Simulation summary

## Ti2Zr2Ge3 (C2/m, monoclinic)
SCAN results
remark: doubtful: it includes the strain energy of another functional's geometry
formation enthalpy: -0.4 eV atom⁻¹